Simulation summary

a (001)-oriented epsilon1-copper germanide surface was studied in r²SCAN, where its work function φ equals 4.63 eV. Measurements on Cu3Ge (ε1 (orthorhombic), Pmmn) find a work function of 4.47 eV (film, epitaxial on c-plane sapphire, twinned, average over surface, KPFM).

The (11-23) facet of titanium platinum carbide (Ti3PtC) in R-3c, rhombohedral was studied in r²SCAN, where its work function φ equals 4.27 eV.

Within r²SCAN, the (100) facet of Ca-Sc-Pd compound CaSc5Pd6 in Cmmm, orthorhombic is found to have a work function φ of 3.44 eV.

The (101) facet of iron cobalt boride (FeCo2B) in Pnma, orthorhombic was studied in r²SCAN, where its work function φ equals 4.33 eV.

The (10-10) facet of Zr-Cd-Bi compound Zr5CdBi3 in P63/mcm, hexagonal was studied in r²SCAN, where its work function φ equals 4.05 eV.

The (20-1) surface of La3Pt4In7 in C2/m was studied in r²SCAN+rVV10, where its work function φ equals 3.97 eV.

The (011) facet of vanadium chromium carbide (VCr2C2) in Cmcm, orthorhombic (treated as non-magnetic) was studied in r²SCAN+rVV10, where its work function φ equals 4.22 eV.

The (112) facet of Ni-Pd compound Ni5Pd2 in Ibam, orthorhombic was studied in r²SCAN, where its work function φ equals 4.76 eV.

Within r²SCAN, the (110) facet of chromium iridium nitride (Cr3IrN) in Pm-3m, cubic is found to have a work function φ of 3.86 eV.

The (130) surface of Zr3P in P42/n was studied in PBEsol, where its work function φ equals 3.56 eV.

a (411)-oriented alpha-pentatantalum trisilicide surface in I4/mcm, tetragonal was studied in r²SCAN, where its work function φ equals 4.12 eV.

The (112) facet of Zr-Ga-Al compound ZrGaAl2 in I4/mmm, tetragonal was studied in r²SCAN, where its work function φ equals 3.79 eV.

The (21-30) facet of hafnium nickel antimonide (Hf5NiSb3) in P63/mcm, hexagonal (treated as non-magnetic) was studied in r²SCAN+rVV10, where its work function φ equals 4.16 eV.

Within r²SCAN+rVV10, the (101) facet of lanthanum copper silicide (La3CuSi2) in Pnma, orthorhombic is found to have a work function φ of 2.63 eV.

Within r²SCAN+rVV10, the (0001) surface of VZn6 in R-3 is found to have a work function φ of 4.55 eV.

Within PBEsol, the (111) surface of ScZr3N in Pm-3m is found to have a work function φ of 4.12 eV.